Computed values

| Compound | Symmetry | Method | Result | measured |
|---|---|---|---|---|
| CuSbTe2 | P3m1, No. 156 | Boltzmann equation in r2SCAN+rVV10 | Wigner coherence term as a fraction of the total lattice thermal conductivity at 300 K (r2SCAN, Boltzmann transport) 7.99 %; ratio of maximum to minimum directional lattice thermal conductivity at 300 K from the Boltzmann transport equation with the r2SCAN functional 1.50; lattice thermal conductivity along the least conductive direction at 300 K (BTE, r2SCAN) 1.03 W/m·K; average phonon broadening relative to mode frequency at 300 K from the BTE with the r2SCAN functional 4.34 %; average lattice thermal conductivity at 300 K from the Boltzmann transport equation with r2SCAN 1.37 W/m·K | CuSbTe2 (phase not stated): thermal conductivity = 1.34 W/(m K) |
| ZnMgSeS | P3m1, No. 156 | Boltzmann equation in r2SCAN | Wigner coherence term as a fraction of the total lattice thermal conductivity at 300 K (r2SCAN, Boltzmann transport) 0.40 %; r2SCAN anisotropy ratio (max/min) of the lattice thermal conductivity κL at 300 K 1.4; smallest principal value of the lattice thermal conductivity tensor at 300 K calculated with the r²SCAN functional 13.61 W/m·K; average frequency-normalised phonon broadening at 300 K at the r2SCAN level 1.0 %; average lattice thermal conductivity at 300 K from the Boltzmann transport equation with r2SCAN 17.14 W/m·K | - |
| CdSb2 | Pna2_1, No. 33 | Boltzmann equation in r2SCAN+rVV10 | Wigner coherence term as a fraction of the total lattice thermal conductivity at 300 K (r2SCAN, Boltzmann transport) 2.13 %; ratio of maximum to minimum directional lattice thermal conductivity at 300 K from the Boltzmann transport equation with the r2SCAN functional 1.14; lattice thermal conductivity along the least conductive direction at 300 K (BTE, r2SCAN) 2.79 W/m·K; average phonon broadening relative to mode frequency at 300 K from the BTE with the r2SCAN functional 1.92 %; average lattice thermal conductivity at 300 K from the Boltzmann transport equation with r2SCAN 2.96 W/m·K | - |
| SnPd3O8 | Pm, No. 6 | Boltzmann equation in r2SCAN | Wigner coherence term as a fraction of the total lattice thermal conductivity at 300 K (r2SCAN, Boltzmann transport) 0.69 %; r2SCAN anisotropy ratio (max/min) of the lattice thermal conductivity κL at 300 K 3.7; smallest principal value of the lattice thermal conductivity tensor at 300 K calculated with the r²SCAN functional 18.35 W/m·K; average frequency-normalised phonon broadening at 300 K at the r2SCAN level 0.4 %; average lattice thermal conductivity at 300 K from the Boltzmann transport equation with r2SCAN 37.11 W/m·K | - |
| W3MoSe8 | P-6m2 | Boltzmann equation in r2SCAN+rVV10 | Wigner coherence term as a fraction of the total lattice thermal conductivity at 300 K (r2SCAN, Boltzmann transport) 0.00 %; ratio of maximum to minimum directional lattice thermal conductivity at 300 K from the Boltzmann transport equation with the r2SCAN functional 38.61; lattice thermal conductivity along the least conductive direction at 300 K (BTE, r2SCAN) 1.40 W/m·K; average phonon broadening relative to mode frequency at 300 K from the BTE with the r2SCAN functional 0.20 %; average lattice thermal conductivity at 300 K from the Boltzmann transport equation with r2SCAN 36.39 W/m·K | - |
| Ag5LaBa2Se6 | C2/m, No. 12 | Boltzmann equation in r2SCAN+rVV10 | Wigner coherence term as a fraction of the total lattice thermal conductivity at 300 K (r2SCAN, Boltzmann transport) 30.98 %; ratio of maximum to minimum directional lattice thermal conductivity at 300 K from the Boltzmann transport equation with the r2SCAN functional 1.49; lattice thermal conductivity along the least conductive direction at 300 K (BTE, r2SCAN) 0.43 W/m·K; average phonon broadening relative to mode frequency at 300 K from the BTE with the r2SCAN functional 6.67 %; average lattice thermal conductivity at 300 K from the Boltzmann transport equation with r2SCAN 0.57 W/m·K | - |
| Nd2CaTe4 | I-42d, No. 122 | Boltzmann equation in r2SCAN+rVV10 | Wigner coherence term as a fraction of the total lattice thermal conductivity at 300 K (r2SCAN, Boltzmann transport) 22.70 %; ratio of maximum to minimum directional lattice thermal conductivity at 300 K from the Boltzmann transport equation with the r2SCAN functional 1.01; lattice thermal conductivity along the least conductive direction at 300 K (BTE, r2SCAN) 0.82 W/m·K; mean fractional phonon linewidth ⟨Γ/ω⟩ at T = 300 K from vdW-corrected r²SCAN 2.8 %; average lattice thermal conductivity at 300 K from the Boltzmann transport equation with r2SCAN 0.82 W/m·K | - |
| Ga2CdGeAs4 | I-4, No. 82 | Boltzmann equation in r2SCAN+rVV10 | Wigner coherence term as a fraction of the total lattice thermal conductivity at 300 K (r2SCAN, Boltzmann transport) 0.95 %; average phonon broadening relative to mode frequency at 300 K from the BTE with the r2SCAN functional 0.84 % | - |
| BeLi2GeS4 | Pna2_1, No. 33 | Boltzmann equation in r2SCAN | Wigner coherence term as a fraction of the total lattice thermal conductivity at 300 K (r2SCAN, Boltzmann transport) 2.07 %; ratio of maximum to minimum directional lattice thermal conductivity at 300 K from the Boltzmann transport equation with the r2SCAN functional 1.53; lattice thermal conductivity along the least conductive direction at 300 K (BTE, r2SCAN) 8.25 W/m·K; average phonon broadening relative to mode frequency at 300 K from the BTE with the r2SCAN functional 0.92 %; isotropic average of the lattice thermal conductivity at 300 K at the r2SCAN level 9.9 W/m·K | - |
| Ga2Cu2Te3Se | C2, No. 5 | Boltzmann equation in r2SCAN+rVV10 | Wigner coherence term as a fraction of the total lattice thermal conductivity at 300 K (r2SCAN, Boltzmann transport) 0.82 %; ratio of maximum to minimum directional lattice thermal conductivity at 300 K from the Boltzmann transport equation with the r2SCAN functional 1.06; lattice thermal conductivity along the least conductive direction at 300 K (BTE, r2SCAN) 9.77 W/m·K; average phonon broadening relative to mode frequency at 300 K from the BTE with the r2SCAN functional 1.30 %; average lattice thermal conductivity at 300 K from the Boltzmann transport equation with r2SCAN 9.99 W/m·K | - |
| NdLiO2 | P2_1/c, No. 14 | Boltzmann equation in r2SCAN | Wigner coherence term as a fraction of the total lattice thermal conductivity at 300 K (r2SCAN, Boltzmann transport) 21.00 %; ratio of maximum to minimum directional lattice thermal conductivity at 300 K from the Boltzmann transport equation with the r2SCAN functional 1.40; lattice thermal conductivity along the least conductive direction at 300 K (BTE, r2SCAN) 2.46 W/m·K; average phonon broadening relative to mode frequency at 300 K from the BTE with the r2SCAN functional 6.80 %; isotropic average of the lattice thermal conductivity at 300 K at the r2SCAN level 2.9 W/m·K | - |
| Cd2ZnBe7Te10 | P1 | Boltzmann equation in r2SCAN+rVV10 | Wigner coherence term as a fraction of the total lattice thermal conductivity at 300 K (r2SCAN, Boltzmann transport) 1.36 %; ratio of the largest to the smallest principal lattice thermal conductivity at 300 K in r2SCAN with van der Waals interactions 1; smallest principal value of the lattice thermal conductivity tensor at 300 K from r²SCAN with van der Waals interactions 8.41 W/m·K; mean fractional phonon linewidth ⟨Γ/ω⟩ at T = 300 K from vdW-corrected r²SCAN 0.7 %; average lattice thermal conductivity at 300 K from the Boltzmann transport equation with r2SCAN 8.57 W/m·K | - |